{"compound": "InGaZnO4 quenched into the amorphous state at 270 K ps⁻¹", "system": "O atom (bonded to 2 In and 1 Ga; 2.89 Å from the defect) at interstitial H (charge -1; as a hydroxyl; nearest metals Zn at 2.5 Å, Ga at 2.6 Å, Zn at 2.6 Å, Ga at 2.8 Å and In at 2.8 Å)", "method": "LAK on r²SCAN geometries", "remark": "such values missed their lab check; a learned potential made the glass; it may ionize in a larger cell; metals trap two of the electrons, and in HSE06 such forms are almost never as stable as charge +1", "¹⁷O quadrupole coupling C_Q (eQV_zz/h) [MHz]": 3.35}